CCSD(T)//ωB97X-D3(BJ) gives the gas-phase dissociative ionization e⁻ + Ta(O)Me → TaO⁺ + CH3 + 2 e⁻ (remark: not checked against measurements) a thermochemical reaction threshold ΔE(0 K) of 10.48 eV.
r2SCAN-D4//ωB97X-D3(BJ) gives the reaction CoHCl(g) + e⁻ → CoH⁻(g) + Cl(g) (remark: not checked against measurements; a ground state's spin is unsure) a thermochemical reaction threshold ΔE(0 K) of 3.21 eV.
ωB97M-V//ωB97X-D3(BJ) predicts that dissociative electron capture by gaseous HCOF to give CHF + O⁻ (remark: not checked against measurements) has a thermochemical reaction threshold ΔE(0 K) of 6.50 eV.
CCSD(T)//ωB97X-D3(BJ) gives the reaction HfCl(OH)3(g) + e⁻ → Hf(OH)3⁻(g) + Cl(g) (remark: not checked against measurements) a thermochemical reaction threshold ΔE(0 K) of 4.80 eV.
CCSD(T)//ωB97X-D3(BJ) predicts that the gas-phase EI fragmentation pathway SiHF2I + e⁻ → SiF2I + H⁺ + 2e⁻ (remark: not checked against measurements) has a thermochemical reaction threshold ΔE(0 K) of 17.59 eV.
ωB97M-V//ωB97X-D3(BJ) gives the gas-phase dissociative ionization e⁻ + InMe2(OH2) → InMe(OH2)⁺ + CH3 + 2 e⁻ (remark: not checked against measurements) a thermochemical reaction threshold ΔE(0 K) of 7.98 eV.
B2GP-PLYP-D3(BJ)//ωB97X-D3(BJ) gives the gas-phase EI fragmentation pathway TaF5(NH3) + e⁻ → TaF4(NH3) + F⁺ + 2e⁻ (remark: not checked against measurements) a thermochemical reaction threshold ΔE(0 K) of 23.74 eV.
r2SCAN-D4//ωB97X-D3(BJ) gives the gas-phase dissociative electron attachment e⁻ + SiMeBr3 → SiBr3 + CH3⁻ (remark: not checked against measurements) a thermochemical reaction threshold ΔE(0 K) of 3.63 eV.
ωB97M-V//ωB97X-D3(BJ) gives the gas-phase dissociative electron attachment e⁻ + SiHEt3 → SiEt3 + H⁻ (remark: not checked against measurements) a thermochemical reaction threshold ΔE(0 K) of 3.29 eV.
PBE0-D3(BJ)//ωB97X-D3(BJ) gives the gas-phase ion-pair formation e⁻ + MoCp → Mo⁺ + Cp⁻ + e⁻ (remark: not checked against measurements) a thermochemical reaction threshold ΔE(0 K) of 7.67 eV.
PBE0-D3(BJ)//ωB97X-D3(BJ) predicts that the gas-phase dissociative ionization e⁻ + SiMe2(NiPr2) → SiMe2⁺ + NiPr2 + 2 e⁻ (remark: not checked against measurements) has a thermochemical reaction threshold ΔE(0 K) of 10.41 eV.
PBE0-D3(BJ)//ωB97X-D3(BJ) gives the gas-phase dissociative ionization e⁻ + Ir(MeCp)(C2H4)2 → Ir(C2H4)2 + MeCp⁺ + 2 e⁻ (remark: not checked against measurements; a ground state's spin is unsure) a thermochemical reaction threshold ΔE(0 K) of 11.63 eV.